Simulation summary

LuV10Mn2 intermetallic [Cmcm, no. 63]
functional: PBE
cell volume per atom: 14.4 Å^3/atom

4H-CSi
functional: GLLB-SC
calculated band gap: 3.64 eV
observed: band gap = 3.2 eV (4H, 300 K)